Simulation summary

Q: What does r²SCAN give for SiGe (space group R-3m)?
A: The lowest optical phonon frequency at Γ (imaginary shown as negative) is 92.11 cm-1, the mean κ_lat (T = 300 K) is 65.05 W m⁻¹ K⁻¹, the κ_lat ⊥ c at 300 K is 70.14 W m⁻¹ K⁻¹, the κL along the c axis at 300 K is 54.85 W m⁻¹ K⁻¹ and the κl,avg (300 K, no isotope scattering) is 74.66 W m⁻¹ K⁻¹.

Q: What does MACE-MPA-0 (machine-learned potential) give for PbAl2O4 (space group P6322)?
A: The lowest optical phonon frequency at Γ (imaginary shown as negative) is -129.4 cm-1.

Task: estimate the PBEsol result for In5GaAl2O12 (space group P1) (+3% biaxial strain in the (100) plane).
Answer: lowest optical phonon frequency at Γ (imaginary shown as negative) 98.48 cm-1, average high-frequency dielectric constant 4.527 and directionally averaged long-wavelength refractive index 2.128

Q: What does SG4 give for CaMgZn2In (space group I-4m2)?
A: The lowest optical phonon frequency at Γ (imaginary shown as negative) is 95.09 cm-1.

Q: What does r²SCAN give for HfIrCu (space group Cmcm) (-0.8% biaxial strain in the (010) plane)?
A: The lowest optical phonon frequency at Γ (imaginary shown as negative) is 86.95 cm-1.

Task: estimate the optB86b-vdW result for PtSb2 (space group Fm-3m).
Answer: lowest optical phonon frequency at Γ (imaginary shown as negative) 109.2 cm-1

Q: What does PBEsol give for TiSi3C4 (space group P3m1)?
A: The lowest optical phonon frequency at Γ (imaginary shown as negative) is 106.3 cm-1, the average high-frequency dielectric constant is 10.22, the mean κ_lat (T = 300 K) is 125.2 W m⁻¹ K⁻¹, the κ_lat ⊥ c at 300 K is 163.4 W m⁻¹ K⁻¹, the κL along the c axis at 300 K is 48.88 W m⁻¹ K⁻¹ and the κl,avg (300 K, no isotope scattering) is 140.8 W m⁻¹ K⁻¹.

Q: What does r²SCAN give for In4AsSb3 (space group Pmm2) (+2% biaxial strain in the (001) plane, other dimensions held)?
A: The lowest optical phonon frequency at Γ (imaginary shown as negative) is 42.97 cm-1.